First-principles data

When MgBaOPo (space group P6_3mc, #186) (+1% equibiaxial strain in (0001)) is calculated with HISS+SOC, the calculated smallest direct gap is 2.106 eV, the energy relative to the unstrained cell is 1.535 meV/atom and the mean in-plane stress, positive in tension is 0.852 GPa. We ran HSE on GaAl3PSb3 (space group Cm) and found that its calculated smallest direct gap is 1.117 eV and its hole mass (harmonic mean over directions) is 0.202 m_e.